{"compound": "oxidation of Ge(OH)3–SnH3 (GeSn model cluster) at the Ge–Sn bond by CH3COOOH(aq)", "system": "extra explicit H2O: 3, etchant: 1 mol/L, reaction type: multistep oxidation", "method": "PBE0-D3(BJ)/SMD//B3LYP-D4", "remark": "this method missed its lab check; the change with temperature is unreliable; B3LYP-D4 and ωB97M-V disagree, so the saddle may be misplaced", "log10 of the per-bond transition state theory rate in s⁻¹ at 80 °C in 1 M etchant": -3.1}
{"compound": "the aqueous oxidation of the Ge-Si bond of Ge(SiH3)(OH)2-SiH3 (a cluster model of SiGe) by HO2⁻", "system": "2 further explicit waters, etchant at 1 mol/L, multistep oxidation", "method": "LC-ωPBE-D3(BJ)/SMD//B3LYP-D4", "remark": "this method missed its lab check; the change with temperature is unreliable; another path, with a much lower barrier, may be taken instead; ωB97M-V's barriers for Ge and SiGe are far above those from measured etch rates", "log10 of the per-bond transition state theory rate in s⁻¹ at 80 °C in 1 M etchant": 2.0}